{"compound": "tetragonal magnesium difluoride", "system": "Fe_Mg center", "method": "DD-RSH-CAM", "shortest Fe–F bond length, q = +3 [Å]": 1.72, "Fe off-site displacement, q = +3 [Å]": 0.01, "shortest Fe–F bond length, q = +1 [Å]": 1.93, "Fe off-site displacement, q = +1 [Å]": 0.00, "shortest Fe–F bond length, q = 0 [Å]": 2.03, "Fe off-site displacement, q = 0 [Å]": 0.00}
{"compound": "α-aluminium trifluoride", "space_group": "No. 167", "system": "Fe_Al center", "method": "HSE06", "shortest Fe–F bond length, q = +2 [Å]": 1.74, "Fe off-site displacement, q = +2 [Å]": 0.00, "shortest Fe–F bond length, q = +1 [Å]": 1.74, "Fe off-site displacement, q = +1 [Å]": 0.00, "shortest Fe–F bond length, q = 0 [Å]": 1.91, "Fe off-site displacement, q = 0 [Å]": 0.00}